DFT results

| Compound | Theory | Remark | Result |
|---|---|---|---|
| tetragonal hafnium oxide (101) on top of hexagonal molybdenum ditelluride (0001) | r2SCAN+rVV10 | - | separation work 0.499 J/m²; minimum distance across the interface d_min 3.29 angstrom; interface dipole 0.559 eV |
| indium phosphate (010) on top of titanium dioxide (101) [P42/mnm] | r2SCAN+rVV10 | - | separation work 0.854 J/m²; minimum distance across the interface d_min 1.89 angstrom; interface dipole 1.59 eV |
| cesium zirconium chloride (110) on top of lutetium titanate (110) | r2SCAN+rVV10 | - | separation work 0.531 J/m²; minimum distance across the interface d_min 2.81 angstrom; interface dipole 0.0555 eV |
| silver (111) on top of TmTl (111) | r2SCAN+rVV10 | - | separation work 1.81 J/m²; minimum distance across the interface d_min 2.70 angstrom; ΔΦ (Ag relative to TmTl) 1.42 eV |
| P63mc GaN(10-10) on P21/m V2O5(001) | r2SCAN+rVV10 | - | separation work 0.511 J/m²; minimum distance across the interface d_min 1.95 angstrom; interface dipole -1.56 eV |
| R-3c Ni3C(01-12) on Fm-3m Li3Sb(110), fit 2 | r2SCAN+rVV10 | this method failed a lab check: work of separation | separation work 2.27 J/m² |
| dirhodium phosphide (100) on top of sodium chloride (100) | r2SCAN+rVV10 | this method failed a lab check: work of separation | separation work 0.781 J/m² |
| V3B4 (001) on top of magnesium oxide (100), lattice match 2 | r2SCAN+rVV10 | this method failed a lab check: work of separation | separation work 0.869 J/m² |